With PBEsol, we obtain for Sn6Se2TeS3 (C2, #5) (remark: doubtful: the cell and its end members may not have kept one structure) an excess enthalpy over a mechanical mixture of Immm Sn3SeTe2 and Immm Sn3SeS2 of 12 meV per atom. With N12, we obtain for Sn3SeTeS (C2) (remark: doubtful: the cell and its end members may not have kept one structure) an excess enthalpy over a mechanical mixture of Immm Sn3SeTe2 and Immm Sn3SeS2 of 16.75 meV per atom.